compound	system	method	remark	on-site force constant of Fe (softest direction) [eV/Å²]	on-site force constant of Fe (intermediate direction) [eV/Å²]	on-site force constant of Fe (stiffest direction) [eV/Å²]
3C-SiC	iron-on-carbon substitution (Fe_C), charge +3, 3 unpaired electrons, Fe relaxed off the site, like an interstitial beside a vacancy	DFT (PBEsol)	from a small supercell, whose images affect the defect strongly	16.2	22.0	22.0